crystal  space group  method  atomic volume [Å³/atom]
Hf2 N4 Sn1  Fd-3m  r2SCAN  13
PaCo  Cmcm  r2SCAN+rVV10  18
B16 Pb3 Zr10  P3m1  r2SCAN  13
Fe2 Si2 Zr1  I4/mmm  r2SCAN  14